Calculated properties

Rb2O6IBr [R3m] was studied in SevenNet-l3i5 (machine-learned potential), where its volume equals 20.1 A^3/atom.

Within MACE-MPA-0 (machine-learned potential), SrZrAg2Ga2 [Imm2] is found to have a volume of 21.9 A^3/atom.